First-principles data

* MgNi4Zn3 (space group P4/mmm): DFT-r2SCAN minimum nickel–zinc bond distance d<sub>min</sub> 2.47 Å, minimum magnesium–nickel bond distance d<sub>min</sub> 2.55 Å
* Mg14ZnSi (space group Amm2): DFT-r2SCAN minimum magnesium–silicon bond distance d<sub>min</sub> 2.92 Å, minimum magnesium–zinc bond distance d<sub>min</sub> 2.92 Å, Mg–Mg nearest-neighbor distance 3.03 Å
* NaV<sub>3</sub>Cl<sub>8</sub> (space group R-3m, no. 166): r²SCAN+U+rVV10 magnetic moment per atom 0.67 μ_B/atom
* Ba<sub>3</sub>Pd<sub>3</sub>Sn<sub>2</sub> (space group Pnma, no. 62): DFT-r2SCAN volume 30.1 Å^3/atom
* Pd<sub>8</sub>Au<sub>2</sub>Ge (space group C2/m, no. 12): DFT-r2SCAN average volume of palladium atoms by Bader partitioning 15.2 Å3, average volume of gold atoms by Bader partitioning 17.5 Å3, average volume of germanium atoms by Bader partitioning 12.5 Å3
* LiBr·H2O (space group Cmcm): DFT-r2SCAN second-order elastic constant C<sub>11</sub> 46.8 GPa, second-order elastic constant C<sub>12</sub> 14.5 GPa, second-order elastic constant C<sub>13</sub> 16.3 GPa, second-order elastic constant C<sub>22</sub> 42.1 GPa, second-order elastic constant C<sub>23</sub> 16.5 GPa, second-order elastic constant C<sub>33</sub> 47.7 GPa
* Sr<sub>2</sub>MgCuZn<sub>2</sub> (space group Ibam, no. 72): DFT-r2SCAN minimum copper–zinc bond distance d<sub>min</sub> 2.52 Å, minimum magnesium–zinc bond distance d<sub>min</sub> 2.78 Å, minimum strontium–copper bond distance d<sub>min</sub> 3.19 Å
* CrMnP<sub>2</sub> (space group Pmc2<sub>1</sub>, no. 26): DFT-r2SCAN magnetic moment per atom 0.00 μ_B/atom
* Na<sub>2</sub>AcScTe<sub>4</sub> (space group P2/m, no. 10): r²SCAN+rVV10 centroid of the occupied Te 5s PDOS (E<sub>VBM</sub> = 0) -10.06 eV, number of electrons in occupied 5p states per Te atom 4.8, centroid of the occupied Te 5p PDOS (E<sub>VBM</sub> = 0) -1.68 eV
* Ag<sub>2</sub>PbHgBr<sub>6</sub> (space group R3, no. 146): r²SCAN + SOC r2SCAN-calculated gap including spin-orbit effects 1.52 eV
* Ti<sub>2</sub>Mn<sub>2</sub>CoIrSi<sub>2</sub> (space group P-4m2, no. 115): DFT-r2SCAN convex hull distance ΔE<sub>hull</sub> 94 meV atom⁻¹, cohesive energy (E<sub>coh</sub>) 5.25 eV atom⁻¹, crystallographic density D<sub>x</sub> 8.80 g/cm³, formation energy with SOC -0.624 eV atom⁻¹
* K<sub>2</sub>PaTeO<sub>6</sub> (space group P4mm, no. 99): DFT-r2SCAN number of electrons in occupied 5s states per Te atom 1.2, E<sub>F</sub>-referenced center of mass of the occupied Te 5s partial DOS -9.42 eV, number of electrons in occupied 5p states per Te atom 1.5, E<sub>F</sub>-referenced center of mass of the occupied Te 5p partial DOS -6.44 eV, number of electrons in occupied 2p states per O atom 4.8, E<sub>F</sub>-referenced center of mass of the occupied O 2p partial DOS -3.73 eV
* Cs<sub>2</sub>CeHgCl<sub>6</sub> (space group Pmmn, no. 59): r²SCAN+rVV10 centroid of the occupied Hg 5d PDOS (E<sub>VBM</sub> = 0) -4.31 eV, number of electrons in occupied 3p states per Cl atom 5.4, centroid of the occupied Cl 3p PDOS (E<sub>VBM</sub> = 0) -2.58 eV
* Fe4Ir3Pd (space group Pmmm): DFT-r2SCAN number of electrons in occupied 3d states per Fe atom 6.5, E<sub>F</sub>-referenced center of mass of the occupied Fe 3d partial DOS -3.70 eV, number of electrons in occupied 5d states per Ir atom 8.1, E<sub>F</sub>-referenced center of mass of the occupied Ir 5d partial DOS -3.29 eV, number of electrons in occupied 4d states per Pd atom 9.3, E<sub>F</sub>-referenced center of mass of the occupied Pd 4d partial DOS -3.84 eV
* Tl<sub>2</sub>SrCaBr<sub>6</sub> (space group R3, no. 146): r²SCAN+rVV10 electron DOS effective mass 3.3 m0, N<sub>c</sub> at room temperature 1.5e+20 per cm³, splitting between the lowest and second-lowest conduction bands 0.03 eV, hole effective mass m<sub>h</sub>* 5.6 m0, valence-band density-of-states effective mass 9.0 m0, effective density of states in the valence band at room temperature 6.8e+20 per cm³
* Sr2RhPd3Ge4 (space group P-4m2): DFT-r2SCAN absorptive part of the interband relative permittivity at 3 eV 5.5, absorptive part of the interband relative permittivity at 5 eV 6.7